Simulation summary

When a Cl interstitial defect (Cl$_\text{i}$) in monoclinic Y$_{2}$MoO$_{6}$ is calculated with r2SCAN, against HSE06's band edges, the donor ionization energy ΔE$_{D}$ from the conduction band edge is 2.29 eV, the defect acceptor level above the valence band edge is 1.13 eV and the depth of the defect's deepest level from the nearer band edge is 1.13 eV.
When the (10$\bar{1}$4) surface plane of RbPdCd$_{3}$ in R$\bar{3}$m is calculated with r2SCAN+rVV10, the E$_{surf}$ is 0.62 J m-2.